Relaxed structures from a DFT study of these cases:
- an O vacancy with added N near the interface of Si4O5N2 on Si(001)
- an O vacancy near the interface of Si4O5N2 on Si(001)

They can include metastable forms and reference structures, such as a clean host or a free molecule. Learned potentials proposed many of the starting structures, and made any amorphous part.

A periodic cell (H6N23O53Si154, charge -1), relaxed in r2SCAN:
236
Lattice="11.5491 0 0 0 11.5491 0 -0.5436 -0.5228 28.8671" pbc="T T T"
O 10.909 7.29 0.159
O 0.392 11.343 0.291
O 3.303 11.318 0.318
Si 10.297 11.414 0.49
Si 2.196 3.552 0.638
Si 9.297 3.841 0.568
O 5.15 6.018 0.585
Si 4.571 7.528 0.645
Si 4.946 11.247 0.618
Si 5.199 3.279 0.815
Si 9.463 7.441 0.997
Si 2.27 7.578 1.004
Si 1.843 11.343 1.111
Si 9.558 1.783 1.804
O 5.551 8.064 1.832
Si 5.469 5.229 2.031
Si 1.789 5.516 2.01
Si 9.548 9.573 1.952
Si 5.485 1.452 2.124
Si 1.834 1.821 2.219
Si 9.37 5.511 2.226
Si 5.531 9.656 2.28
Si 1.815 9.413 2.367
Si 7.581 1.71 3.256
Si 11.351 1.849 3.403
Si 11.399 5.548 3.419
Si 7.384 5.596 3.415
Si 7.613 9.642 3.383
Si 3.644 5.549 3.496
Si 11.335 9.443 3.503
Si 3.693 1.715 3.619
Si 3.684 9.554 3.73
Si 7.493 3.638 4.729
Si 7.494 7.599 4.702
Si 7.58 -0.077 4.811
Si 11.352 7.487 4.804
Si 11.361 11.435 4.773
Si 3.695 3.674 4.906
Si 11.376 3.692 4.851
Si 3.694 7.501 4.866
Si 3.636 11.436 5.04
Si 9.405 7.518 6.131
Si 1.742 3.669 6.23
Si 5.639 3.658 6.209
Si 9.412 3.687 6.157
Si 1.731 7.52 6.181
Si 5.635 7.542 6.179
Si 1.664 11.421 6.245
Si 5.652 11.411 6.211
Si 9.476 11.428 6.183
Si 5.645 5.612 7.547
Si 9.417 5.614 7.536
Si 1.706 9.461 7.529
Si 5.612 9.468 7.545
Si 9.443 9.464 7.504
Si 1.721 1.766 7.605
Si 5.62 1.75 7.583
Si 9.454 1.776 7.561
Si 1.742 5.614 7.573
Si 3.676 1.736 8.914
Si 7.533 1.738 8.928
Si 3.695 5.617 8.912
Si 7.531 5.613 8.944
Si 11.352 5.615 8.924
Si 3.645 9.481 8.867
Si 7.535 9.473 8.901
Si 11.355 9.47 8.9
Si 11.363 1.763 8.953
Si -0.174 -0.176 10.309
Si 3.657 -0.183 10.281
Si 7.522 -0.176 10.31
Si -0.175 3.677 10.291
Si 3.681 3.659 10.254
Si 7.519 3.656 10.261
Si -0.174 7.572 10.271
Si 3.658 7.581 10.251
Si 7.53 7.568 10.274
Si 1.771 3.641 11.635
Si 9.429 3.618 11.605
Si 5.598 3.661 11.617
Si 5.582 7.644 11.605
Si 9.46 7.59 11.624
Si 1.764 -0.188 11.688
Si 5.567 -0.177 11.656
Si 9.452 -0.172 11.675
Si 1.747 7.544 11.656
Si 9.474 5.587 12.823
Si 5.534 5.67 12.83
Si 5.56 1.739 13.015
Si 1.754 5.569 12.963
Si 1.748 1.737 13.063
Si 9.444 1.74 13.054
Si 1.803 9.446 13.084
Si 5.612 9.51 13.109
Si 9.45 9.481 13.071
Si 7.511 5.757 14.026
Si -0.229 5.412 14.229
Si 3.703 5.653 14.297
Si -0.184 1.685 14.445
Si 7.478 1.71 14.38
Si 3.677 1.791 14.446
Si -0.157 9.391 14.401
Si 3.717 9.432 14.533
Si 7.556 9.609 14.511
Si 7.332 3.847 15.281
Si -0.117 7.326 15.505
Si 7.533 7.527 15.578
Si 3.605 3.795 15.745
Si -0.171 -0.263 15.813
Si 3.73 -0.126 15.829
Si -0.249 3.596 15.83
Si 3.723 7.438 15.86
Si 7.62 -0.028 16.061
Si 9.081 3.848 16.737
Si 5.623 4.441 16.789
Si 9.495 7.073 16.758
Si 5.775 6.797 16.931
H 1.734 1.649 17.022
Si 1.66 6.943 16.969
Si 1.747 0.149 17.052
Si 1.706 4.41 17.064
Si 5.576 -0.058 17.328
N 9.291 5.415 17.403
Si 9.692 -0.041 17.473
O 8.308 2.748 17.766
N 1.282 7.997 18.164
O 5.357 10.109 18.244
O 6.05 3.953 18.337
N 5.658 1.344 18.43
N 9.714 7.629 18.4
O 10.251 1.118 18.529
O 1.987 3.704 18.538
O 6.287 6.98 18.49
O 9.461 10.241 18.459
Si 6.909 2.598 18.598
Si 9.691 6.006 18.938
Si 1.841 -0.045 19.396
Si 9.388 8.939 19.414
O 11.115 5.446 19.466
N 3.565 -0.082 19.624
Si 4.417 9.946 19.595
Si 1.783 8.397 19.652
O 3.421 8.685 19.684
Si 4.542 1.335 19.79
Si 7.134 7.073 19.871
Si 10.869 1.336 20.037
N 1.042 1.509 19.964
Si 1.919 3.058 20.025
N 7.798 8.673 20.021
O 7.413 2.326 20.105
N 8.473 5.924 20.121
N 1.204 10.046 20.129
N 3.485 2.543 20.573
O 1.35 7.121 20.719
O 7.578 -0.288 20.82
Si 0.452 5.736 20.804
O 10.367 9.047 20.755
O 5.427 9.749 20.849
O 10.585 0.023 20.93
O 10.139 2.523 20.882
H 6.139 6.848 20.922
O 1.324 4.315 20.966
Si 7.029 9.758 21.077
Si 7.053 1.196 21.234
Si -0.114 10.22 21.191
N 5.374 1.18 21.347
Si 9.013 5.649 21.721
N 10.742 5.875 22.027
H 2.903 0.537 22.093
Si 3.881 1.628 22.067
O 8.624 4.165 22.238
Si 9.256 2.682 22.255
O 7.997 1.668 22.461
O 8.099 6.689 22.569
O 7.338 9.28 22.615
O 0.469 10.392 22.715
Si 7.236 7.823 23.313
O 5.645 7.441 23.366
O 10.187 2.441 23.549
O 3.949 2.056 23.648
H 1.34 4.833 23.688
Si 10.958 6.167 23.706
O 10.792 7.753 24.07
Si 0.992 10.902 24.177
H 7.077 4.392 24.322
N 0.857 5.468 24.31
O 3.224 8.095 24.34
O 2.508 -0.063 24.369
O 9.659 5.538 24.473
O 0.065 0.574 24.685
Si 4.707 7.519 24.68
Si 3.577 1.044 24.905
Si 10.477 1.682 24.939
N 7.835 7.751 24.923
N 0.876 9.491 25.141
N 7.113 4.952 25.162
Si 8.387 6.09 25.312
Si 10.902 8.76 25.338
O 4.908 0.271 25.419
O 4.602 6.03 25.362
O 9.786 9.923 25.429
Si 2.194 8.508 25.546
O 9.192 0.932 25.588
N 5.377 8.62 25.822
O 10.96 2.808 25.982
Si 1.349 5.556 25.959
Si 7.058 8.832 26.033
N 7.268 10.555 26.021
O 3.03 1.955 26.13
Si 5.734 5.147 26.154
O 1.816 7.082 26.226
Si 8.895 11.025 26.231
O 2.48 4.479 26.393
Si 5.927 -0.08 26.647
O 10.873 7.922 26.72
O 2.959 9.385 26.658
N 5.098 3.675 26.785
N 8.865 6.155 26.943
Si 3.403 3.291 27.004
N 0.005 5.266 27.005
Si 4.453 9.102 27.17
O 6.487 1.299 27.295
Si -0.399 3.629 27.347
O 6.289 6.034 27.41
Si 10.454 6.517 27.419
O 7.45 8.383 27.553
O 9.223 11.024 27.826
Si 6.082 2.756 27.916
Si 7.621 6.795 27.943
N 5.1 10.539 27.879
O 0.73 2.833 28.177
O 4.374 7.887 28.218
O 9.908 3.616 28.351
O 7.442 3.443 28.458
H 1.206 7.302 28.517
N 3.193 2.985 28.721

A periodic cell (H6N23O53Si154, net moment 1 μB), relaxed in r2SCAN:
236
Lattice="11.5491 0 0 0 11.5491 0 -0.5436 -0.5228 28.8671" pbc="T T T"
O 10.913 7.298 0.167
O 3.307 11.326 0.327
O 0.397 11.351 0.301
Si 10.302 11.422 0.496
Si 2.199 3.56 0.647
Si 9.299 3.849 0.573
O 5.152 6.026 0.593
Si 4.95 11.255 0.625
Si 4.574 7.537 0.652
Si 5.201 3.287 0.823
Si 9.467 7.45 1.004
Si 2.273 7.589 1.011
Si 1.847 11.352 1.119
Si 9.561 1.791 1.81
O 5.552 8.072 1.843
Si 5.472 5.237 2.037
Si 1.791 5.526 2.018
Si 9.551 9.582 1.958
Si 5.487 1.46 2.133
Si 1.837 1.829 2.228
Si 9.374 5.52 2.232
Si 5.534 9.664 2.287
Si 1.818 9.422 2.377
Si 7.584 1.72 3.262
Si 11.353 1.859 3.409
Si 7.387 5.606 3.42
Si 11.402 5.558 3.425
Si 7.616 9.652 3.389
Si 3.646 5.559 3.503
Si 11.338 9.455 3.51
Si 3.697 1.724 3.627
Si 3.687 9.565 3.738
Si 7.495 3.648 4.734
Si 7.496 7.61 4.705
Si 7.582 -0.067 4.817
Si 11.354 7.498 4.81
Si 11.362 11.447 4.78
Si 3.697 3.685 4.913
Si 11.377 3.702 4.857
Si 3.696 7.511 4.872
Si 3.64 11.448 5.049
Si 9.406 7.53 6.134
Si 9.476 -0.108 6.19
Si 1.744 3.681 6.235
Si 5.642 3.67 6.214
Si 9.413 3.699 6.161
Si 1.733 7.532 6.185
Si 5.638 7.554 6.183
Si 5.656 11.424 6.219
Si 1.665 11.434 6.252
Si 9.418 5.627 7.538
Si 1.707 9.473 7.533
Si 5.615 9.479 7.55
Si 9.444 9.476 7.507
Si 1.722 1.779 7.612
Si 5.624 1.764 7.592
Si 9.454 1.791 7.568
Si 1.743 5.626 7.576
Si 5.646 5.623 7.551
Si 3.678 1.75 8.919
Si 7.536 1.755 8.94
Si 3.696 5.63 8.914
Si 7.533 5.626 8.947
Si 11.352 5.628 8.925
Si 3.647 9.495 8.869
Si 7.537 9.487 8.905
Si 11.356 9.483 8.902
Si 11.361 1.777 8.957
Si -0.177 -0.163 10.31
Si 3.658 -0.17 10.283
Si 7.523 -0.165 10.316
Si -0.176 3.693 10.294
Si 3.683 3.674 10.259
Si 7.523 3.677 10.273
Si -0.174 7.584 10.27
Si 3.659 7.594 10.25
Si 7.531 7.579 10.276
Si 1.77 3.649 11.634
Si 9.436 3.636 11.619
Si 5.599 3.675 11.625
Si 9.462 7.606 11.627
Si 5.582 7.659 11.606
Si 1.761 -0.171 11.684
Si 5.565 -0.162 11.659
Si 9.452 -0.157 11.681
Si 1.747 7.556 11.653
Si 9.479 5.612 12.837
Si 5.546 5.689 12.834
Si 5.564 1.751 13.02
Si 1.756 5.579 12.954
Si 1.746 1.749 13.065
Si 9.441 1.754 13.061
Si 1.8 9.461 13.074
Si 5.616 9.521 13.108
Si 9.445 9.493 13.074
Si 7.516 5.773 14.043
Si -0.212 5.419 14.244
Si 3.701 5.65 14.295
Si -0.186 1.695 14.446
Si 7.478 1.721 14.389
Si 3.677 1.796 14.442
Si -0.153 9.421 14.4
Si 3.707 9.466 14.523
Si 7.553 9.627 14.521
Si 7.328 3.859 15.291
Si -0.144 7.356 15.498
Si 7.521 7.549 15.59
Si 3.612 3.792 15.746
Si -0.177 -0.245 15.822
Si 3.731 -0.11 15.836
Si -0.263 3.598 15.839
Si 3.739 7.465 15.823
Si 7.619 -0.015 16.072
Si 9.069 3.859 16.753
Si 5.618 4.44 16.804
Si 9.487 7.085 16.786
Si 1.661 6.854 16.936
H 1.733 1.659 17.036
Si 5.767 6.793 16.958
Si 1.746 0.159 17.053
Si 1.706 4.353 17.065
Si 5.577 -0.05 17.335
N 9.287 5.429 17.416
Si 9.687 -0.037 17.487
O 8.304 2.759 17.782
N 1.439 7.997 18.104
O 5.355 10.108 18.238
O 6.043 3.954 18.35
N 5.654 1.345 18.44
N 9.776 7.635 18.421
O 10.248 1.122 18.539
O 6.291 6.978 18.505
O 9.473 10.236 18.466
Si 6.904 2.599 18.614
O 1.993 3.699 18.552
Si 9.699 6.004 18.955
Si 1.842 -0.046 19.394
Si 9.394 8.941 19.433
O 11.123 5.428 19.465
N 3.562 -0.09 19.631
Si 4.425 9.947 19.594
Si 1.796 8.4 19.674
O 3.425 8.678 19.67
Si 4.542 1.329 19.806
Si 7.136 7.07 19.892
Si 10.867 1.335 20.047
N 1.044 1.501 19.97
Si 1.925 3.048 20.041
N 7.802 8.67 20.02
O 7.41 2.327 20.118
N 8.479 5.927 20.129
N 1.19 10.026 20.108
N 3.488 2.535 20.585
O 1.328 7.12 20.677
O 7.577 -0.29 20.815
Si 0.444 5.716 20.815
O 10.368 9.044 20.776
O 5.429 9.735 20.844
O 10.589 0.015 20.93
O 10.143 2.522 20.892
H 6.135 6.845 20.936
O 1.33 4.31 20.975
Si 7.033 9.757 21.082
Si 7.056 1.192 21.246
Si -0.111 10.217 21.204
N 5.375 1.17 21.357
Si 9.013 5.651 21.736
N 10.746 5.875 22.032
H 2.907 0.532 22.102
Si 3.885 1.622 22.086
O 8.622 4.164 22.238
Si 9.258 2.682 22.267
O 8.003 1.662 22.468
O 8.097 6.7 22.565
O 7.342 9.282 22.615
O 0.501 10.397 22.708
Si 7.237 7.828 23.325
O 5.647 7.449 23.37
O 10.192 2.45 23.558
O 3.954 2.059 23.658
H 1.277 4.757 23.729
Si 10.962 6.171 23.719
O 10.803 7.757 24.074
Si 1.003 10.908 24.186
H 7.077 4.392 24.333
N 0.862 5.471 24.313
O 3.229 8.104 24.343
O 2.517 -0.058 24.378
O 9.652 5.544 24.466
O 0.068 0.579 24.675
Si 4.71 7.525 24.688
Si 3.584 1.048 24.922
Si 10.484 1.687 24.948
N 7.839 7.756 24.929
N 0.88 9.497 25.143
N 7.113 4.958 25.17
Si 8.387 6.093 25.322
Si 10.906 8.766 25.346
O 4.916 0.278 25.427
O 4.604 6.037 25.369
O 9.791 9.929 25.43
O 9.199 0.936 25.593
Si 2.199 8.514 25.55
N 5.381 8.627 25.828
O 10.972 2.814 25.986
Si 1.351 5.56 25.967
Si 7.062 8.839 26.041
N 7.274 10.561 26.027
O 3.032 1.959 26.141
Si 5.734 5.153 26.163
O 1.814 7.088 26.223
Si 8.9 11.03 26.237
O 2.481 4.481 26.397
Si 5.934 -0.073 26.657
O 10.876 7.927 26.725
O 2.962 9.39 26.663
N 5.1 3.681 26.793
N 8.87 6.16 26.949
Si 3.405 3.297 27.014
N 0.009 5.271 27.014
Si 4.457 9.109 27.177
O 6.494 1.306 27.305
Si -0.395 3.634 27.356
O 6.292 6.042 27.417
Si 10.459 6.522 27.428
O 7.456 8.389 27.56
O 9.23 11.028 27.831
Si 6.084 2.762 27.924
Si 7.625 6.801 27.95
N 5.104 10.546 27.887
O 0.73 2.837 28.189
O 4.379 7.895 28.226
O 9.907 3.62 28.352
O 7.442 3.453 28.469
H 1.209 7.315 28.525
N 3.195 2.993 28.73

A periodic cell (H6N23O53Si154, net moment 1 μB), relaxed in r2SCAN:
236
Lattice="11.5491 0 0 0 11.5491 0 -0.5436 -0.5228 28.8671" pbc="T T T"
O 10.913 7.288 0.126
O 3.309 11.328 0.327
O 0.405 11.357 0.305
Si 9.302 3.836 0.545
Si 10.309 11.413 0.503
O 5.153 6.03 0.595
Si 4.952 11.255 0.622
Si 2.191 3.571 0.664
Si 4.58 7.543 0.653
Si 5.181 3.287 0.822
Si 9.478 7.448 0.983
Si 2.282 7.596 1.021
Si 1.854 11.359 1.127
Si 9.573 1.792 1.808
O 5.568 8.08 1.835
Si 5.48 5.238 2.035
Si 1.809 5.536 2.035
Si 9.569 9.575 1.963
Si 5.492 1.463 2.134
Si 1.852 1.835 2.242
Si 9.4 5.515 2.208
Si 5.551 9.671 2.285
Si 1.835 9.432 2.388
Si 7.595 1.729 3.264
Si 11.365 1.865 3.414
Si 7.411 5.604 3.408
Si 11.416 5.565 3.429
Si 7.632 9.658 3.395
Si 3.669 5.568 3.517
Si 11.355 9.46 3.519
Si 3.713 1.731 3.641
Si 3.71 9.578 3.747
Si 7.516 3.657 4.741
Si 7.518 7.612 4.705
Si 7.601 -0.056 4.826
Si 11.375 7.504 4.816
Si 11.382 11.456 4.788
Si 3.723 3.693 4.929
Si 11.397 3.71 4.863
Si 3.721 7.524 4.883
Si 3.666 -0.091 5.068
Si 9.429 7.542 6.138
Si 5.683 -0.104 6.247
Si 9.5 -0.094 6.199
Si 1.765 3.694 6.246
Si 5.669 3.683 6.235
Si 9.437 3.711 6.171
Si 1.756 7.543 6.192
Si 5.665 7.567 6.195
Si 1.687 -0.102 6.264
Si 9.447 5.643 7.547
Si 1.733 9.484 7.543
Si 9.474 9.488 7.513
Si 1.748 1.794 7.627
Si 5.659 1.787 7.634
Si 9.488 1.805 7.58
Si 1.768 5.642 7.588
Si 5.675 5.642 7.571
Si 5.649 9.493 7.57
Si 3.719 5.653 8.931
Si 11.379 5.652 8.939
Si -0.165 9.496 8.914
Si 3.672 9.51 8.882
Si 7.58 9.5 8.922
Si -0.157 1.798 8.98
Si 3.695 1.781 8.951
Si 7.591 1.775 8.976
Si 7.569 5.65 8.961
Si -0.142 -0.151 10.325
Si 3.682 -0.154 10.298
Si 7.586 -0.159 10.343
Si -0.147 3.723 10.314
Si 3.694 3.713 10.297
Si 7.584 3.712 10.299
Si -0.145 7.605 10.294
Si 3.683 7.615 10.273
Si 7.583 7.599 10.301
Si 5.608 -0.158 11.648
Si 5.644 3.69 11.615
Si 5.622 7.671 11.607
Si 1.786 -0.15 11.71
Si 9.517 -0.16 11.729
Si 1.772 3.723 11.69
Si 9.494 3.702 11.672
Si 1.771 7.589 11.684
Si 9.508 7.623 11.673
Si 5.611 5.694 12.822
Si 9.591 5.67 12.945
Si 5.604 1.758 12.993
Si 1.754 1.791 13.066
Si 9.472 1.787 13.059
Si 1.759 5.658 13.05
Si 1.823 9.484 13.116
Si 5.661 9.535 13.103
Si 9.525 9.485 13.154
Si 7.571 5.779 14.046
Si 3.776 5.663 14.268
Si 7.505 1.714 14.374
Si 3.71 1.809 14.393
Si -0.176 1.788 14.452
Si -0.14 5.65 14.483
Si -0.074 9.449 14.533
Si 3.758 9.479 14.509
Si 7.587 9.639 14.524
Si 7.359 3.845 15.266
Si 7.609 7.562 15.579
Si 3.681 3.788 15.7
Si -0.207 -0.145 15.822
Si 3.737 -0.083 15.789
Si 3.917 7.468 15.791
Si -0.243 3.678 15.87
Si 7.611 -0.012 16.07
Si 0.092 7.691 16.131
Si 9.062 3.852 16.76
Si 5.662 4.436 16.782
Si 9.505 7.11 16.839
Si 2.046 6.673 16.895
Si 5.876 6.777 16.921
Si 1.748 0.243 16.978
H 1.789 1.74 16.984
Si 1.79 4.273 17.043
Si 5.55 -0.035 17.299
N 9.205 5.442 17.393
Si 9.644 -0.064 17.506
N 1.084 7.922 17.7
O 8.285 2.764 17.799
O 5.289 10.101 18.154
O 6.024 3.939 18.34
N 5.612 1.328 18.442
O 2.055 3.647 18.533
O 6.229 6.955 18.511
N 9.678 7.587 18.516
O 9.415 10.185 18.462
O 10.172 1.084 18.578
Si 6.873 2.581 18.617
Si 9.573 5.942 18.962
Si 1.769 -0.026 19.293
Si 1.546 8.41 19.305
O 3.192 8.684 19.265
O 10.978 5.281 19.423
Si 4.284 9.889 19.442
Si 9.299 8.919 19.476
N 3.481 -0.122 19.594
Si 4.487 1.282 19.801
N 0.987 1.499 19.935
Si 7.053 7.02 19.907
N 1.016 10.017 19.877
Si 1.898 3.029 20.024
N 7.708 8.625 20.042
Si 10.815 1.325 20.067
O 7.36 2.286 20.122
N 8.364 5.846 20.137
O 1.175 7.105 20.326
N 3.442 2.499 20.59
Si 0.354 5.689 20.697
O 5.256 9.592 20.714
O 7.433 -0.357 20.783
O 10.286 9.046 20.808
O 10.095 2.514 20.908
O 1.292 4.324 20.906
H 6.041 6.795 20.94
O 10.56 0.017 20.978
Si 6.855 9.698 21.044
Si -0.145 10.197 21.146
Si 6.99 1.143 21.238
N 5.31 1.113 21.356
Si 8.953 5.621 21.732
N 10.705 5.875 21.974
H 2.842 0.508 22.101
Si 3.83 1.589 22.085
Si 9.197 2.654 22.276
O 8.568 4.141 22.261
O 7.96 1.603 22.449
O 8.058 6.705 22.54
O 7.147 9.259 22.591
O 0.606 10.339 22.595
Si 7.163 7.803 23.308
O 5.593 7.357 23.377
O 10.123 2.444 23.572
O 3.914 2.039 23.651
H 1.278 4.797 23.667
Si 10.933 6.173 23.667
O 10.764 7.76 24.015
Si 1.01 10.866 24.108
H 7.036 4.392 24.321
N 0.831 5.473 24.273
O 3.202 8.079 24.334
O 2.507 -0.085 24.375
O 9.622 5.551 24.424
O 0.027 0.522 24.535
Si 4.674 7.495 24.699
Si 3.565 1.029 24.921
Si 10.49 1.646 24.923
N 7.802 7.756 24.899
N 0.86 9.472 25.089
N 7.082 4.96 25.156
Si 8.36 6.094 25.293
Si 10.884 8.749 25.302
O 4.909 0.273 25.415
O 4.564 6.022 25.407
O 9.769 9.908 25.419
Si 2.17 8.492 25.537
O 9.222 0.915 25.62
N 5.353 8.623 25.811
Si 1.326 5.537 25.931
O -0.488 2.74 25.958
Si 7.036 8.835 26.023
N 7.262 10.557 26.022
O 3.018 1.934 26.147
Si 5.716 5.142 26.172
O 1.794 7.061 26.207
Si 8.894 11.007 26.246
O 2.45 4.449 26.362
Si 5.924 -0.076 26.651
O 10.873 7.893 26.67
O 2.929 9.37 26.654
N 5.082 3.667 26.79
N 8.851 6.158 26.918
Si 3.385 3.284 27.006
N -0.019 5.237 26.971
Si 4.43 9.107 27.166
O 6.484 1.301 27.302
Si -0.401 3.595 27.322
O 6.283 6.028 27.421
Si 10.445 6.499 27.389
O 7.437 8.38 27.538
O 9.227 10.987 27.838
Si 6.063 2.752 27.929
Si 7.618 6.796 27.935
N 5.084 10.544 27.872
O 0.696 2.843 28.229
O 9.845 3.561 28.245
O 4.371 7.897 28.219
O 7.404 3.452 28.501
H 1.21 7.31 28.535
N 3.176 2.999 28.726

A periodic cell (H6N23O53Si154, charge +1), relaxed in r2SCAN:
236
Lattice="11.5491 0 0 0 11.5491 0 -0.5436 -0.5228 28.8671" pbc="T T T"
O 10.918 7.286 0.118
O 3.316 11.334 0.333
O 0.415 11.363 0.313
Si 9.307 3.834 0.534
Si 10.319 11.414 0.506
O 5.16 6.038 0.6
Si 4.959 11.26 0.623
Si 2.194 3.579 0.674
Si 4.587 7.551 0.659
Si 5.179 3.292 0.824
Si 9.486 7.451 0.977
Si 2.291 7.609 1.027
Si 1.863 11.368 1.134
Si 9.582 1.796 1.808
O 5.571 8.087 1.845
Si 5.488 5.244 2.037
Si 1.82 5.548 2.042
Si 9.582 9.577 1.964
Si 5.5 1.47 2.137
Si 9.415 5.516 2.2
Si 1.863 1.843 2.253
Si 5.56 9.679 2.289
Si 1.85 9.444 2.4
Si 7.604 1.738 3.264
Si 11.373 1.875 3.417
Si 7.425 5.611 3.403
Si 11.425 5.576 3.429
Si 7.644 9.667 3.396
Si 3.682 5.58 3.522
Si 11.366 9.471 3.524
Si 3.726 1.741 3.65
Si 3.726 9.594 3.76
Si 7.529 3.668 4.741
Si 7.531 7.619 4.702
Si 11.394 -0.081 4.792
Si 7.614 -0.045 4.829
Si 11.386 7.514 4.817
Si 3.735 3.706 4.935
Si 11.407 3.722 4.864
Si 3.736 7.536 4.889
Si 3.684 -0.074 5.086
Si 9.441 7.553 6.138
Si 9.512 -0.081 6.204
Si 1.775 3.708 6.247
Si 5.685 3.699 6.239
Si 9.448 3.725 6.171
Si 1.767 7.556 6.193
Si 5.682 7.58 6.199
Si 1.698 -0.086 6.271
Si 5.706 -0.085 6.266
Si 9.46 5.657 7.547
Si 1.744 9.496 7.544
Si 9.488 9.499 7.513
Si 1.758 1.813 7.634
Si 9.501 1.821 7.583
Si 1.78 5.655 7.59
Si 5.692 5.656 7.577
Si 5.667 9.503 7.577
Si 5.684 1.815 7.653
Si -0.158 5.669 8.94
Si 3.732 5.666 8.931
Si -0.154 9.51 8.915
Si 3.683 9.521 8.881
Si 7.6 9.513 8.928
Si -0.149 1.818 8.988
Si 3.708 1.797 8.955
Si 7.623 1.809 9.001
Si 7.588 5.668 8.968
Si -0.138 -0.136 10.323
Si 3.689 -0.141 10.294
Si 7.594 -0.141 10.342
Si -0.132 3.747 10.323
Si 3.715 3.729 10.3
Si 7.629 3.755 10.336
Si -0.131 7.62 10.295
Si 3.697 7.626 10.273
Si 7.603 7.612 10.311
Si 5.613 -0.149 11.641
Si 5.667 3.698 11.616
Si 5.637 7.684 11.605
Si 1.79 -0.138 11.703
Si 9.521 -0.129 11.727
Si 1.787 3.724 11.688
Si 9.548 3.762 11.737
Si 1.783 7.6 11.683
Si 9.533 7.654 11.69
Si 5.655 5.705 12.812
Si 5.614 1.763 12.986
Si 1.814 5.664 13.045
Si 9.655 5.755 13.04
Si 1.76 1.796 13.065
Si 9.476 1.81 13.067
Si 1.828 9.497 13.106
Si 5.662 9.546 13.096
Si 9.512 9.521 13.153
Si 7.591 5.799 14.075
Si 3.824 5.645 14.255
Si 7.506 1.719 14.375
Si -0.175 1.789 14.447
Si 3.719 1.797 14.378
Si -0.078 9.504 14.511
Si 3.753 9.493 14.498
Si 7.574 9.662 14.528
Si 0.001 5.639 14.591
Si 7.35 3.848 15.264
Si 7.526 7.59 15.593
Si 3.688 3.766 15.685
Si -0.22 -0.124 15.835
Si 3.735 -0.081 15.784
Si 3.881 7.467 15.759
Si -0.253 3.64 15.913
Si 7.602 -0.001 16.076
Si -0.023 7.777 16.142
Si 9.033 3.841 16.775
Si 5.65 4.419 16.79
Si 2.014 6.618 16.839
Si 5.816 6.758 16.945
Si 9.4 7.106 16.855
Si 1.748 0.245 16.971
H 1.794 1.742 16.984
Si 1.789 4.193 17.037
Si 5.54 -0.038 17.299
N 9.168 5.437 17.393
Si 9.624 -0.068 17.516
N 1.045 7.848 17.618
O 8.264 2.753 17.808
O 5.272 10.086 18.129
O 6.009 3.924 18.343
N 5.594 1.313 18.449
O 2.088 3.642 18.541
O 6.195 6.938 18.524
N 9.67 7.577 18.513
O 9.401 10.169 18.455
O 10.153 1.077 18.584
Si 6.853 2.564 18.631
Si 9.558 5.928 18.966
O 3.157 8.666 19.178
Si 1.756 -0.042 19.279
Si 1.515 8.386 19.255
O 10.96 5.252 19.406
Si 4.262 9.864 19.412
Si 9.278 8.91 19.482
N 3.464 -0.148 19.587
Si 4.473 1.255 19.814
N 0.988 9.987 19.83
N 0.978 1.483 19.92
Si 7.033 7.001 19.919
Si 1.897 3.008 20.029
N 7.688 8.608 20.033
Si 10.805 1.311 20.073
O 7.342 2.271 20.132
N 8.35 5.833 20.134
O 1.152 7.08 20.256
N 3.434 2.474 20.598
Si 0.335 5.665 20.682
O 5.228 9.552 20.682
O 7.407 -0.377 20.767
O 10.274 9.026 20.803
O 10.089 2.496 20.918
O 1.279 4.307 20.892
O 10.56 -0.007 20.968
H 6.022 6.775 20.951
Si 6.826 9.68 21.034
Si -0.148 10.172 21.137
Si 6.977 1.121 21.246
N 5.297 1.083 21.364
Si 8.941 5.611 21.737
N 10.698 5.868 21.96
H 2.828 0.491 22.105
Si 3.819 1.569 22.099
Si 9.186 2.643 22.285
O 8.554 4.128 22.253
O 7.956 1.58 22.449
O 8.045 6.707 22.524
O 7.118 9.248 22.578
O 0.631 10.317 22.567
Si 7.149 7.796 23.308
O 5.584 7.344 23.378
O 10.109 2.45 23.583
O 3.906 2.03 23.656
H 1.226 4.738 23.685
Si 10.93 6.17 23.661
O 10.765 7.757 24.003
Si 1.015 10.853 24.093
H 7.026 4.388 24.323
N 0.826 5.467 24.263
O 3.2 8.08 24.332
O 2.506 -0.093 24.376
O 9.608 5.551 24.402
O 0.019 0.51 24.485
Si 4.669 7.492 24.704
Si 3.562 1.02 24.931
Si 10.5 1.637 24.921
N 7.799 7.756 24.893
N 0.858 9.466 25.078
N 7.074 4.961 25.154
Si 8.355 6.091 25.29
Si 10.882 8.743 25.296
O 4.912 0.27 25.416
O 4.556 6.023 25.416
O 9.768 9.901 25.416
Si 2.168 8.488 25.536
O 9.239 0.909 25.63
N 5.352 8.624 25.81
Si 1.323 5.53 25.925
O -0.447 2.718 25.952
Si 7.035 8.836 26.021
N 7.266 10.558 26.023
O 3.017 1.924 26.156
Si 5.711 5.143 26.176
O 1.788 7.054 26.198
Si 8.9 11.001 26.25
O 2.444 4.439 26.353
Si 5.928 -0.074 26.652
O 10.874 7.884 26.659
O 2.925 9.362 26.657
N 5.079 3.667 26.792
N 8.851 6.155 26.911
Si 3.383 3.282 27.007
N -0.022 5.226 26.965
Si 4.43 9.11 27.166
O 6.488 1.304 27.304
Si -0.397 3.582 27.316
O 6.284 6.027 27.423
Si 10.446 6.492 27.382
O 7.441 8.379 27.534
O 9.235 10.977 27.842
Si 6.061 2.753 27.931
Si 7.62 6.796 27.932
N 5.084 10.547 27.871
O 9.826 3.534 28.206
O 4.38 7.904 28.225
O 0.686 2.847 28.252
O 7.393 3.458 28.517
H 1.211 7.328 28.543
N 3.174 3.006 28.729
